Simulation summary

Calculations on rhombohedral AsBi₂Se (R3̄m) with BLYP yield an electronic DOS in a window of about ±0.4 eV centered on the Fermi energy of 0.535 states/eV per atom.